Simulation summary

With MACE-MPA-0 (machine-learned potential), we obtain for $\mathrm{Sb_{Si}}$ in orthorhombic Ba$_2$SiS$_4$ [Ama2] (1 out of 4) a substitutional energy of 1.94 eV.
With PET-OMat-S (machine-learned potential), we obtain for $\mathrm{Ga_{Zn}}$ (4-fold site) in monoclinic In$_2$Zn$_3$Ba$_2$ [C2/m] (1 out of 12) a substitutional energy of -0.30 eV.
With r2SCAN, we obtain for neutral $\mathrm{V_{N}}$ (site 1 of 2) in tetragonal La$_3$Si$_2$N$_3$O$_4$ [I-4m2] (simulation box of 48 atoms) an average outward displacement of the defect's nearest neighbors of 0.353 Å and a largest host-atom relaxation distance of 0.408 Å.
With LDA, we obtain for $\mathrm{B_{C}}$ in rhombohedral Hf$_2$MgC [R3m] (1 out of 7) (remark: doubtful: it includes the strain energy of another functional's geometry) a substitutional energy of 1.22 eV.
With PBEsol, we obtain for the (010) surface of Mo2Si3Ge [Amm2] (4.6 Å film) a calculated band gap E$_g$ of 0.00 eV.
With optB88-vdW, we obtain for neutral $\mathrm{Cu_{Y}}$ in tetragonal CuPt$_3$Y$_2$Ge$_4$ [P-4m2] (30-atom cell, μ$_i$ = μ$_i$(pure element)) (remark: doubtful: it includes the strain energy of another functional's geometry) a defect formation enthalpy ΔH$_f$ of 4.17 eV.
Calculations on Sc4HfCu5 [P4/mmm] with HSE06 (remark: doubtful: it includes the strain energy of another functional's geometry) yield a formation enthalpy of -0.22 eV/atom.
Calculations on $\mathrm{As_{Si}}$ in orthorhombic MnHfSi [Pnma] (25% As doping) with PBEsol (remark: doubtful: the average over energy may be far from the value at the Fermi level itself, and can even change the other way) yield a spin polarization P close to the Fermi level of 15.75 %.
With HSE06, we obtain for trigonal InSc$_4$YN$_6$ [P3m1] a calculated maximum gap around the Fermi energy of 1.393 eV and a calculated gap between the highest occupied and lowest unoccupied levels of 1.393 eV.
Calculations on the orthorhombic Cu$_2$O (100) surface [Cmcm] (11.0 Å thin film) with HSE06 yield a calculated band gap E$_g$ of 2.26 eV. When bulk Cu2O (phase not stated) is measured, the band gap is 2.1 eV (low temperature, from exciton series, optical absorption).
With r2SCAN, we obtain for rhombohedral ordered In$_{0.6}$Ga$_{0.4}$P$_{0.2}$Sb$_{0.8}$ [R3m] a formation enthalpy of -0.18 eV/atom.
With r2SCAN, we obtain for a film, in (0001) orientation, of Ge$_3$N$_4$ (roughly 8 angstroms thick) a calculated band gap E$_g$ of 1.11 eV.
Calculations on $\mathrm{Mn_{Mg}}$ in rocksalt MgSe (1 out of 27) with DD-r2SCANH yield a net spin magnetisation per cell of 5 μB and a maximum site-projected spin moment of 4.517 μB.
With SevenNet-0 (machine-learned potential), we obtain for rhombohedral Pd$_3$Pt$_3$Rh [R-3] a min. optical phonon freq. at Γ (imag. as negative) of 62.21 cm^-1.
Calculations on a neutral Ga-on-Y antisite in YPt6Ga [P4/mmm] (32-atom cell, from the pure elements) with r2SCAN yield a defect formation enthalpy ΔH$_f$ of 2.72 eV.
With r2SCAN, we obtain for orthorhombic SnHgCu$_2$Se$_2$Te$_2$ [Fmm2] an a of 8.574 Å, a lattice parameter b of 8.604 Å and a c-axis length of 11.90 Å.
Calculations on monoclinic AuCuNi$_2$Te$_8$ [C2/m] with mBEEF (remark: doubtful: it includes the strain energy of another functional's geometry) yield an enthalpy of mixing ΔH$_{mix}$ from the P2/m end members NiAuTe$_4$ and NiCuTe$_4$ of 3.325 meV/atom.
With BEEF-vdW, we obtain for $\mathrm{Ti_{Pt}}$ in cubic Cu$_3$Pt [Pm-3m] (1 out of 8) (remark: doubtful: it includes the strain energy of another functional's geometry) a substitutional energy of 0.55 eV.
With AM05, we obtain for Pd3Au7 [C2/m] (remark: doubtful: it includes the strain energy of another functional's geometry) a formation enthalpy of -0.08 eV/atom.
With HSE06, we obtain for the (110) surface of Ti4IrAu [P4/mmm] (4.3 Å film) a calculated band gap E$_g$ of 0.00 eV.
Calculations on the trigonal GaCu$_4$Pt (10-10) surface [P-3m1] (3.6 Å thin film) with r2SCAN yield a surface energy σ of 1.55 J/m^2.
Calculations on neutral $\mathrm{V_{Ta}}$ (site 3 of 3) in hexagonal ordered TaAs$_{0.4}$P$_{0.6}$ [P-6m2] (simulation box of 30 atoms) with BEEF-vdW yield a density of electronic states g(E) within roughly 0.4 eV on either side of the Fermi level of 0.489 states/eV per atom.
Calculations on GdNi4In [F-43m] with r2SCAN yield a density of electronic states g(E) within roughly 0.4 eV on either side of the Fermi level of 0.727 states/eV per atom, a spin polarization P close to the Fermi level of 10.78 % and a maximum site-projected spin moment of 6.829 μB.
With HSE06, we obtain for the (010) surface of RbGaP [C2/m] (4.0 Å film) a conduction band minimum below the vacuum level of 1.23 eV.